r²SCAN+rVV10 gives a single Cu adatom on Cu(111) with Ir in a quarter of its top layer (remark: not checked against measurements; the added element's arrangement is assumed) a hopping diffusion barrier in the easiest direction of 0.291 eV.
r²SCAN+rVV10 gives a single Cu adatom on Ru(0001) with Ti in a quarter of its top layer (remark: not checked against measurements; the added element's arrangement is assumed) a hopping diffusion barrier in the easiest direction of 0.417 eV.
RPBE gives one Ru adatom on the Ir(111) surface biaxially compressed by 1.5% (remark: not checked against measurements) a hopping diffusion barrier in the easiest direction of 0.227 eV.
r²SCAN+rVV10 predicts that a lone Cu adatom on the In-alloyed Mo(110) surface, with In in 25% of top-layer sites (remark: not checked against measurements; the added element's arrangement is assumed) has a hopping diffusion barrier in the easiest direction of 0.721 eV.
RPBE predicts that a lone Mo adatom on the Cr-alloyed Co(0001) surface, with Cr in 25% of top-layer sites (remark: not checked against measurements; the added element's arrangement is assumed) has a hopping diffusion barrier in the easiest direction of 0.494 eV.
DFT (PBEsol) predicts that a lone Ru adatom on the Co-alloyed W(110) surface, with Co in 25% of top-layer sites (remark: not checked against measurements; the added element's arrangement is assumed) has a hopping diffusion barrier in the easiest direction of 0.999 eV and a barrier for exchange with a surface atom of 1.069 eV.
DFT (PBEsol) predicts that a single Rh adatom on one layer of pseudomorphic Ir on Rh(111) (remark: not checked against measurements; the added element's arrangement is assumed) has a hopping diffusion barrier in the easiest direction of 0.236 eV.
r²SCAN+rVV10 gives a lone Mo adatom on the Au-alloyed Ta(110) surface, with Au in 25% of top-layer sites (remark: not checked against measurements; the added element's arrangement is assumed) a hopping diffusion barrier in the easiest direction of 1.295 eV and a barrier for exchange with a surface atom of 1.113 eV.
rev-vdW-DF2 predicts that one Ag atom adsorbed on O-covered TiN(111) (1 ML O at the positions of the next N plane) (remark: the same calculation in r2SCAN+rVV10 missed its lab check on barriers; an idealized termination) has a hopping diffusion barrier in the easiest direction of 0.050 eV.
r²SCAN+rVV10 predicts that a single Rh adatom on bare CoSi2(111), ending in a Si-Co-Si trilayer (remark: this method missed its lab check on barriers) has a hopping diffusion barrier in the easiest direction of 1.963 eV.